Computed values

When Y$_5$ScIr$_6$ (Cmmm) is calculated with r2SCAN, the Y 4d partial density of states at the Fermi level per eV per Y atom is 0.13, the Sc 3d partial density of states at the Fermi level per eV per Sc atom is 0.14 and the Ir 5d partial density of states at the Fermi level per eV per Ir atom is 0.35.